Ca2Zn3GaGe4 [P-4m2, #115], v_Zn^{×} defect (5-fold site), 30-atom host supercell, chemical potentials taken from the elemental phases / AM05 (remark: doubtful: it includes the strain energy of another functional's geometry) / formation energy E_f 0.43 eV
ZrTi3Zn8 [P3m1, #156], v_Ti^{×} defect (next to 1 Ti, 12 Zn and 3 Zr), 36-atom host supercell, chemical potentials taken from the elemental phases / DFT-PBEsol / formation energy E_f 2.01 eV
NbFe2Pd [P4/mmm, #123], Nb_Pd^{×} defect, 32-atom host supercell, chemical potentials taken from the elemental phases / DFT (r2SCAN) / formation energy E_f 1.38 eV
MnI4 [P-1, #2], Mn_i^{×} defect, Mn-rich limit, 30-atom supercell / r2SCAN+rVV10 (remark: doubtful: it includes the strain energy of another functional's geometry) / formation energy E_f -2.93 eV
Nb6WIr [Amm2, #38], H_i^{×} defect, 32-atom host supercell, chemical potentials taken from the elemental phases / hybrid DFT (HSE06) (remark: doubtful: it includes the strain energy of another functional's geometry) / formation energy E_f -0.30 eV
Pd12Au3Sb [P4/mmm, #123], Sb_Pd^{×} defect (site 1 of 5), 32-atom host supercell, chemical potentials taken from the elemental phases / DFT-PBEsol (remark: doubtful) / formation energy E_f -1.39 eV
Ir2NiCu2Al3 [Cmm2], neutral Ir-on-Cu antisite, 32-atom cell, from the pure elements / MS-B86bl (remark: doubtful: it includes the strain energy of another functional's geometry) / formation energy E_f 0.04 eV
CdZnGeO4 [Cm, #8], v_O^{×} defect (site 2 of 8), 28-atom host supercell, chemical potentials taken from the elemental phases / r2SCAN+D3(BJ)-ATM / formation energy E_f 3.43 eV
MnCo3Se4 [P-43m, #215], Se_Co^{×} defect, 32-atom host supercell, chemical potentials taken from the elemental phases / MS-B86bl (remark: doubtful: it includes the strain energy of another functional's geometry) / formation energy E_f 0.74 eV
Fr2TlTaO4 [Imm2], neutral Tl vacancy, 32-atom cell, from the pure elements / DFT-PBEsol (remark: doubtful: the cell isn't fully relaxed) / formation energy E_f 1.65 eV
TiMo3S7Te [P3m1, #156], O_i^{×} defect, 36-atom host supercell, chemical potentials taken from the elemental phases / rVV10 / formation energy E_f -2.83 eV
In4Ga3PAs6 [P1, #1], v_Ga^{×} defect (site 3 of 3), 28-atom host supercell, chemical potentials taken from the elemental phases / BLYP (remark: doubtful: it includes the strain energy of another functional's geometry) / formation energy E_f 2.53 eV
In5Ga3Te8 [I4/mmm, #139], Ga_Te^{×} defect (next to 1 Ga and 5 In), 32-atom host supercell, chemical potentials taken from the elemental phases / DFT (LDA) (remark: doubtful: it includes the strain energy of another functional's geometry) / formation energy E_f 1.20 eV
La5InTe4 [I4/m, #87], v_Te^{×} defect, 30-atom host supercell, chemical potentials taken from the elemental phases / MACE-MPA-0 (machine-learned potential) / formation energy E_f 4.11 eV
HgZnSe2 [P-4m2, #115], v_Se^{×} defect, 32-atom host supercell, chemical potentials taken from the elemental phases / DFT-PBEsol / formation energy E_f 1.79 eV
ScZr7 [Immm], neutral Zr vacancy (next to 2 Sc and 9 Zr), 24-atom cell, Zr-rich / DFT-PBEsol / formation energy E_f 1.71 eV
NbPt [P4/mmm], neutral Pt vacancy, 32-atom cell, Nb-rich / DFT (r2SCAN) / formation energy E_f 2.16 eV
CeRuSiH [P4/nmm, #129], v_H^{×} defect, 32-atom host supercell, chemical potentials taken from the elemental phases / N12 (remark: doubtful: it includes the strain energy of another functional's geometry) / formation energy E_f 0.57 eV
Sn3Ge5 [P-4m2], neutral H interstitial, 32-atom cell, Sn-rich / SevenNet-l3i5 (machine-learned potential) / formation energy E_f 0.78 eV
CaLaCo4P4 [P4/mmm, #123], v_Ca^{×} defect, 40-atom host supercell, chemical potentials taken from the elemental phases / DFT-PBEsol / formation energy E_f 3.14 eV
TiTaCu2Ge4 [P4mm, #99], v_Ge^{×} defect (next to 4 Ge, 2 Ta and 2 Ti), 32-atom host supercell, chemical potentials taken from the elemental phases / DFT (LDA) (remark: doubtful: it includes the strain energy of another functional's geometry) / formation energy E_f 1.53 eV
Hf6TiN7 [R-3, #148], N_i^{×} defect, 28-atom host supercell, chemical potentials taken from the elemental phases / DFT-PBEsol (remark: doubtful) / formation energy E_f 3.21 eV
MgCd5Se2Te4 [P3m1, #156], v_Se^{×} defect (site 2 of 2), 36-atom host supercell, chemical potentials taken from the elemental phases / hybrid DFT (HSE06) (remark: doubtful: it includes the strain energy of another functional's geometry) / formation energy E_f 3.19 eV
Ca8AuBi5 [I-4, #82], C_i^{×} defect, 28-atom host supercell, chemical potentials taken from the elemental phases / optB86b-vdW (remark: doubtful: it includes the strain energy of another functional's geometry) / formation energy E_f 2.95 eV
Ca2Pt4SnSi3 [P-4m2, #115], v_Si^{×} defect (5-fold site), 30-atom host supercell, chemical potentials taken from the elemental phases / DFT-PBEsol / formation energy E_f 2.53 eV
NaInGe [F-43m], neutral In vacancy, 24-atom cell, from the pure elements / DFT (LDA) / formation energy E_f 2.17 eV
BaAu2GaAl [I-4m2, #119], Al_Ba^{×} defect, 25-atom host supercell, chemical potentials taken from the elemental phases / r2SCAN+SOC (remark: doubtful: it includes the strain energy of another functional's geometry) / formation energy E_f 2.87 eV
CdAl2S3Se [P1, #1], S_Se^{×} defect, 35-atom host supercell, chemical potentials taken from the elemental phases / hybrid DFT (HSE06) (remark: doubtful: it includes the strain energy of another functional's geometry) / formation energy E_f -0.30 eV
In7GaP6As2 [Pm], neutral In-on-P antisite (site 4 of 6), 32-atom cell, from the pure elements / DFT-PBEsol (remark: doubtful) / formation energy E_f 2.05 eV
RaPdO2 [Cmcm, #63], v_O^{×} defect, 32-atom host supercell, chemical potentials taken from the elemental phases / DFT-PBEsol / formation energy E_f 2.60 eV
K2LiSb [Cmcm, #63], v_Li^{×} defect, 32-atom host supercell, chemical potentials taken from the elemental phases / DFT (LDA) (remark: doubtful: it includes the strain energy of another functional's geometry) / formation energy E_f 1.52 eV
Cu7Al [Fm-3m, #225], Cu_Al^{×} defect, Cu-rich limit, 32-atom supercell / DFT (LDA) (remark: doubtful: it includes the strain energy of another functional's geometry) / formation energy E_f 0.19 eV